- HfZrSi2O8 (P-4m2), nitrogen substitutional on oxygen (site 1 of 4), 6.25% N-doped: DFT (r2SCAN) total magnetization of the cell 0.999 Bohr magnetons, largest local magnetic moment (spin contribution) 0.590 Bohr magnetons
- magnesium oxide MgO (Fm-3m), antimony substitutional on magnesium, 1 in every 16 substituted: mBJ total magnetization of the cell 1 Bohr magnetons, largest local magnetic moment (spin contribution) 0.284 Bohr magnetons